First-principles data

TiPd2 (Immm) by DFT-r2SCAN -> Ti 3d electron count per atom (filled states) 2.7, occupied Ti 3d band centre relative to E_F -2.20 eV, Pd 4d electron count per atom (filled states) 9.3, occupied Pd 4d band centre relative to E_F -3.29 eV
Na2ScCrF8 (#65) by r2SCAN+U -> VB1–VB2 splitting in the spin channel of the VBM 0.01 eV, energy separation between the spin-up and spin-down valence-band maxima 2.01 eV
C13H23BrO (#4) by r2SCAN+rVV10 -> E_f -0.2 eV/atom
Li3RuCl8 (#21) by DFT-r2SCAN -> ΔE_hull 48 meV/atom, cohesive energy (E_coh) 3.09 eV/atom, ρ_calc 2.48 g/cm³
monocarboaluminate (Ca4Al2(CO3)(OH)12·5H2O) by DFT-HSE06 -> theoretical E_g 6.5 eV
YPd2Zn (#59) by DFT-r2SCAN -> spectral width of the hyperbolic regime 0.00 eV, mean interband ε″ (800–2500 nm) 37
NiRh5Al4 (#123) by DFT-r2SCAN -> net magnetic moment μ 0.2 μ_B/atom
NaAlTe2 (#140) by r2SCAN + SOC -> spin-orbit-induced spin splitting in the valence band 0.00 meV, spin-splitting coefficient α_VB 0.00 eV Å, conduction-band spin splitting 0.00 meV, SOC-induced spin-splitting parameter α (conduction band) 0.00 eV Å
ScPt5Al2 (#139) by DFT-r2SCAN -> Bader volume averaged over Sc sites 9.5 Å³, Bader volume averaged over Pt sites 20.4 Å³, Bader volume averaged over Al sites 4.4 Å³
TiWCo6 (#65) by DFT-r2SCAN -> Ti 3d electron count per atom (filled states) 3.0, occupied Ti 3d band centre relative to E_F -2.64 eV, W 5d electron count per atom (filled states) 5.0, occupied W 5d band centre relative to E_F -3.79 eV, Co 3d electron count per atom (filled states) 7.9, occupied Co 3d band centre relative to E_F -2.15 eV
Hf4Fe2Sn5 (#10) by DFT-r2SCAN -> E_f -0.2 eV/atom
LaY2Mg (#123) by DFT-r2SCAN -> worst-axis ρ_0λ 103 ×10⁻¹⁶ Ω m²